First-principles data

compound; symmetry; case; theory; remark; effective mass of electrons [m₀]
C30H12O4; P-1; -; mBEEF; doubtful; 3.18
wolframite-type MgWO4; P2/c; +0.5% biaxial strain in the (001) plane; DFT-LDA; -; 2.09
ordered Hg0.5Cd0.5S; R3m; on the lattice of HgZnS2; r²SCAN; -; 0.09
C6Cl4S4; P21/c; -; r2SCAN+rVV10; -; 1.39